Within DFT (r2SCAN), the interface between Ni<sub>3</sub>Fe and amorphous HfO<sub>2</sub> (remark: a learned potential made the glass) is found to have a work function of the parted electrode of 4.309 eV and a unrelaxed work of separation of 2.046 J/m².
Within DFT (r2SCAN), the interface between largely disordered BaZr and amorphous ZrO<sub>2</sub> (remark: a learned potential made the glass) is found to have a work function of the parted electrode of 2.548 eV and a unrelaxed work of separation of 3.331 J/m².
Within DFT (r2SCAN), the interface between crystalline HfNbN<sub>2</sub> and amorphous ZrO<sub>2</sub> (remark: a learned potential made the glass) is found to have a work function of the parted electrode of 2.593 eV and a unrelaxed work of separation of 2.635 J/m².
Within DFT (r2SCAN), the interface between Ga<sub>3</sub>Mo and amorphous Al<sub>2</sub>O<sub>3</sub> (remark: a learned potential made the glass) is found to have a work function of the parted electrode of 4.302 eV and a unrelaxed work of separation of 0.677 J/m².
the interface between V<sub>3</sub>Ca and amorphous HfO<sub>2</sub> was studied in DFT (r2SCAN) (remark: a learned potential made the glass), where its work function of the parted electrode equals 2.982 eV and its unrelaxed work of separation equals 2.959 J/m².
the interface between crystalline W<sub>3</sub>Os and amorphous HfO<sub>2</sub>, with 2 interfacial O atoms per nm² was studied in DFT (r2SCAN) (remark: a learned potential made the glass), where its work function of the parted electrode equals 5.080 eV and its unrelaxed work of separation equals 3.530 J/m².
the interface between crystalline Mo and amorphous Al<sub>2</sub>O<sub>3</sub>, with 2 interfacial O atoms per nm² was studied in DFT (r2SCAN) (remark: a learned potential made the glass), where its work function of the parted electrode equals 4.807 eV and its unrelaxed work of separation equals 1.778 J/m².
the interface between largely disordered Al<sub>3</sub>Lu and amorphous HfO<sub>2</sub>, with 4.5 interfacial O atoms per nm² was studied in DFT (r2SCAN) (remark: a learned potential made the glass), where its work function of the parted electrode equals 3.769 eV.
Within DFT (r2SCAN), the interface between largely disordered PbW and amorphous ZrO<sub>2</sub>, with 4.5 interfacial O atoms per nm² (remark: a learned potential made the glass) is found to have a work function of the parted electrode of 4.436 eV.
the interface between Be<sub>3</sub>In and amorphous ZrO<sub>2</sub> was studied in DFT (r2SCAN) (remark: a learned potential made the glass), where its work function of the parted electrode equals 4.103 eV and its unrelaxed work of separation equals 2.440 J/m².
crystalline NbRu on amorphous HfO2 was studied in DFT (r2SCAN) (remark: a learned potential made the glass), where its work function of the parted electrode equals 4.113 eV and its unrelaxed work of separation equals 3.172 J/m².
the interface between largely disordered Zn<sub>3</sub>Nb and amorphous ZrO<sub>2</sub> was studied in DFT (r2SCAN) (remark: a learned potential made the glass), where its work function of the parted electrode equals 4.010 eV and its unrelaxed work of separation equals 1.922 J/m².